{"compound": "GaIr₂Ta", "space_group": "I4/mmm", "system": "(100)-oriented surface, film 8.0 angstroms in thickness", "method": "r2SCAN meta-GGA", "calculated VBM–CBM gap [eV]": 0.00}
{"compound": "RbK₃Ge₂I₈", "space_group": "Amm2", "method": "PBEsol+D3", "remark": "doubtful: it includes the strain energy of another functional's geometry", "ΔH_mix relative to Rb₂GeI₄ (I4/mmm) and K₂GeI₄ (I4/mmm) [meV per atom]": 0.950}
{"compound": "Ni₃Sb", "space_group": "I4/mmm", "system": "(100)-oriented surface, film 5.5 angstroms in thickness", "method": "HISS", "remark": "doubtful: it includes the strain energy of another functional's geometry", "specific surface energy [J/m2]": 1.84}
{"compound": "Sb₂Se₂Te", "space_group": "R3m", "system": "S dopant on a Se site (SSe) (6-fold site), on 1 of 14 sublattice sites", "method": "r2SCAN+D3(BJ)-ATM", "substitutional energy [eV]": -0.05}